Computed values

| compound | case | functional | remark | result |
|---|---|---|---|---|
| H/Ru(0001) (1 ML, fcc hollow) | C atom (bonded to 3 H, and to 3 Ru of the surface) of intact adsorbed CH2, 0.99 nm⁻² coverage | r2SCAN+rVV10 | a bond of the surface opens | internuclear distance of the carbon-hydrogen bond 1.10 Å; shortest adsorbate–surface C–Ru distance 2.32 Å; maximum C–Ru bond distance to the substrate 2.33 Å; height along the surface normal, measured from the adsorbate-free slab's topmost heavy atom 1.8 Å |
| pristine Co(0001) | C atom (bonded to H and 2 C; one of 3 alike) of intact adsorbed benzene, 1.19 nm⁻² coverage | r2SCAN+rVV10 | - | internuclear distance of the carbon-hydrogen bond 1.09 Å; interatomic distance between bonded C atoms 1.44 Å; height along the surface normal, measured from the adsorbate-free slab's topmost heavy atom 2.0 Å |
| OH-terminated α-cristobalite SiO2(101) bearing 4.9 single Si–OH groups per square nanometer | C atom (bonded to 2 H, C and Al; C-C 1.54 Å, C-Al 1.98 Å) of intact adsorbed Al(iBu)3, 0.61 nm⁻² coverage | r2SCAN+rVV10 | - | internuclear distance of the carbon-hydrogen bond 1.10 Å; height along the surface normal, measured from the adsorbate-free slab's topmost heavy atom 2.6 Å |
| gaseous 1-isopropylcyclopentadiene (iPrCpH) | C atom (bonded to 3 H and C; one of 2 alike), one molecule in free space | r2SCAN+rVV10 | - | internuclear distance of the carbon-hydrogen bond 1.09 Å; interatomic distance between bonded C atoms 1.52 Å |
| hydroxylated (0001) surface of wurtzite ZnO with 5.6 bridging OH groups per nm² | C atom (in C5H7O2; bonded to H and 2 C) of reacted acetylacetone (enol) (split into C5H7O2 (on Zn) and H (on O)), 0.92 nm⁻² coverage | r2SCAN+rVV10 | the slab has an unscreened polarization field; other products may be lower | internuclear distance of the carbon-hydrogen bond 1.08 Å; minimum C–C bond length 1.40 Å; upper end of the C–C bond-length range 1.41 Å; height along the surface normal, measured from the adsorbate-free slab's topmost heavy atom 2.0 Å |
| pristine Al(111) | C atom (bonded to 3 H and N; one of 2 alike) of intact adsorbed SiMe3(NMe2), 0.91 nm⁻² coverage | r2SCAN+rVV10 | - | internuclear distance of the carbon-hydrogen bond 1.09 Å; internuclear distance of the carbon-nitrogen bond 1.49 Å; height along the surface normal, measured from the adsorbate-free slab's topmost heavy atom 3.3 Å |
| diamond cubic Si | C in an interstitial position complexed with H in an interstitial position, C1 geometry, q = -1 | RPBE at r2SCAN's lattice | - | defect bond length d_C-H from a single-k-point calculation in the 64-site supercell 1.111 Å |
| amorphous Al2O3 with 7.2 F per nm² | C atom (bonded to H and 2 O) of intact adsorbed HCOOH, coverage 0.90 per nm² | r2SCAN+rVV10 | one small patch, and a learned potential made the glass; the surface is metastable, as it has a lower form | internuclear distance of the carbon-hydrogen bond 1.09 Å; C-O bond length (min) 1.23 Å; longest C-O bond distance 1.28 Å; height along the surface normal, measured from the adsorbate-free slab's topmost heavy atom 1.0 Å |
| pristine RuAl (110) facet | C atom (in C11H22HfN3; bonded to H and 2 C) of reacted HfCp(NMe2)3 (split into C11H22HfN3 (on Al and Ru) and H (on Ru)), 1.00 nm⁻² coverage | r2SCAN+rVV10 | other products may be lower | internuclear distance of the carbon-hydrogen bond 1.08 Å; interatomic distance between bonded C atoms 1.41 Å; height along the surface normal, measured from the adsorbate-free slab's topmost heavy atom 2.6 Å |
| pristine Mo(110) | C atom (bonded to 3 H and Pt) of intact adsorbed Pt(MeCp)Me3, 0.89 nm⁻² coverage | r2SCAN+rVV10 | partly dissociated, with a bond stretched by over 18% | internuclear distance of the carbon-hydrogen bond 1.09 Å; internuclear distance of the carbon-platinum bond 2.11 Å; height along the surface normal, measured from the adsorbate-free slab's topmost heavy atom 3.8 Å |
| gaseous 2,2,6,6-tetramethyl-3,5-heptanedione (enol) (Hthd) | C atom (bonded to H and 2 C), one molecule in free space | r2SCAN+rVV10 | - | internuclear distance of the carbon-hydrogen bond 1.08 Å; minimum C–C bond length 1.37 Å; upper end of the C–C bond-length range 1.43 Å |
| gaseous bis(acetylacetonato)tin (Sn(acac)2) | C atom (bonded to H and 2 C; one of 2 alike), one molecule in free space | r2SCAN+rVV10 | - | internuclear distance of the carbon-hydrogen bond 1.08 Å; minimum C–C bond length 1.39 Å; upper end of the C–C bond-length range 1.41 Å |
| HfO2(-111) (monoclinic, hydroxylated, 2.3 terminal OH nm⁻² + 2.3 bridging OH nm⁻²) | C atom (in C8H21HfN2O; bonded to 2 H, N and C; one of 4 alike) of the adsorbed product of the step O-Hf(NEt2)3* + H2O → O-Hf(NEt2)2(OH)* + HNEt2 (earlier: Hf(NEt2)4 binds at O-H and loses NEt2 as HNEt2), 0.76 nm⁻² coverage | r2SCAN+rVV10 | the product may have lower forms | internuclear distance of the carbon-hydrogen bond 1.10 Å; internuclear distance of the carbon-nitrogen bond 1.45 Å; interatomic distance between bonded C atoms 1.52 Å; height along the surface normal, measured from the adsorbate-free slab's topmost heavy atom 3.7 Å |
| pristine W(110) | C atom (in C8H23N4Zr; bonded to H and N, and to 3 W of the surface) of reacted Zr(NMe2)4 (split into C8H23N4Zr (on W) and H (on W)), 0.88 nm⁻² coverage | r2SCAN+rVV10 | other products may be lower | internuclear distance of the carbon-hydrogen bond 1.10 Å; internuclear distance of the carbon-nitrogen bond 1.47 Å; shortest adsorbate–surface C–W distance 2.16 Å; maximum C–W bond distance to the substrate 2.46 Å; height along the surface normal, measured from the adsorbate-free slab's topmost heavy atom 1.6 Å |
| pristine Ir(111) | C atom (in C2H6In; bonded to 3 H and In; one of 2 alike) of the adsorbed product of the step InMe3 → InMe2* + Me*, 0.98 nm⁻² coverage | r2SCAN+rVV10 | the product may have lower forms | internuclear distance of the carbon-hydrogen bond 1.09 Å; internuclear distance of the carbon-indium bond 2.18 Å; height along the surface normal, measured from the adsorbate-free slab's topmost heavy atom 3.5 Å |
| gaseous (hexafluoroacetylacetonato)(vinyltrimethylsilane)copper (Cu(hfac)(vtms)) | C atom (bonded to H and 2 C), isolated molecule | r2SCAN+rVV10 | - | internuclear distance of the carbon-hydrogen bond 1.08 Å; minimum C–C bond length 1.39 Å; upper end of the C–C bond-length range 1.40 Å |